First-principles data

## MnRhN in P4/mmm
DFT-r2SCAN results
maximum on-site magnetic moment: 3.12 μB
μ_0M_s: 0.00 T
Fermi-level spin polarization magnitude: 0.0 %
energy by which FM order is favored over the best competing order: -116.6 meV per magnetic atom

## KAgO2 in Pmmm
r2SCAN+rVV10 results
average volume per atom: 15.2 Å3/atom